Crystal & Symmetry & System & Method & Remark & Maximum zone-center phonon frequency (no LO-TO splitting) [cm-1] \\
\hline
C$_{4}$H$_{6}$N$_{2}$Te$_{2}$Ge & Pmmn, orthorhombic & at 2 GPa & r2SCAN+D3(BJ) & without LO-TO splitting & 3167 \\
Ti3SbTe6 & R-3 & - & GGA-PBEsol & without LO-TO splitting & 270 \\
C24H10F24N10Ir2 & P-1 & - & r2SCAN+rVV10 & without LO-TO splitting & 3295 \\
Ca$_{4}$In$_{3}$Rh & Pmm2, orthorhombic & - & SevenNet-l3i5 (machine-learned potential) & without LO-TO splitting & 192 \\
Se$_{7}$Sr$_{3}$V$_{2}$ & I4/mmm, tetragonal & - & PET-OMat-S (machine-learned potential) & without LO-TO splitting & 241 \\
Mg2CoAl & P63/mmc & - & SevenNet-l3i5 (machine-learned potential) & without LO-TO splitting & 288 \\
O$_{8}$Si$_{3}$Sn & C2, monoclinic & - & MACE-MPA-0+D3(BJ) (machine-learned potential) & without LO-TO splitting & 1123 \\
Na2CdMnCl6 & R3 & - & PET-OMat-S (machine-learned potential) & without LO-TO splitting & 248 \\
Pb2AlNbO6 & Fm-3m & - & GGA-PBEsol & without LO-TO splitting & 806 \\
Cu$_{2}$Ga$_{2}$Sr & P4/nmm, tetragonal & - & r²SCAN & without LO-TO splitting & 204 \\
Ga$_{3}$Ge$_{2}$ & R$\bar{3}$m, rhombohedral & - & GGA-PBEsol & without LO-TO splitting & 163 \\
CaGeIn$_{2}$O$_{6}$ & R$\bar{3}$, rhombohedral & - & GGA-PBEsol & without LO-TO splitting & 598 \\
C$_{4}$MoTi$_{2}$Zr & C2/m, monoclinic & - & PET-OMat-S (machine-learned potential) & without LO-TO splitting & 696 \\
rock-salt LuBi & Fm-3m & -0.5% uniaxial strain along [001] & GGA-PBEsol & without LO-TO splitting & 124 \\
C$_{4}$Ta$_{7}$V & Pm, monoclinic & - & PET-MAD-S 1.6 (machine-learned potential) & without LO-TO splitting & 702 \\
HgMg$_{2}$Te$_{5}$Zn$_{2}$ & R3m, rhombohedral & - & MACE-MPA-0 (machine-learned potential) & without LO-TO splitting & 259 \\